{"formula": "aqueous [Fe(C6H12NO4)(H2O)2]²⁺", "case": "octahedral, sextet, ligand bound by 2 alcohol OH, 1 amine N and 1 carboxyl O, protonated at coordinated alcohol O ×2; ligand, in any protonation state: bicinate", "xc": "B3LYP-D4/C-PCM with 12 explicit outer waters", "mean bond length from Fe to the ligand's carboxyl O [Å]": 1.996, "mean bond length from Fe to the ligand's alcohol OH [Å]": 2.053, "mean bond length from Fe to the ligand's amine N [Å]": 2.222, "mean bond length from Fe to water [Å]": 2.002, "number of hydrogen bonds donated to the outer waters": 6, "number of hydrogen bonds accepted from the outer waters": 1}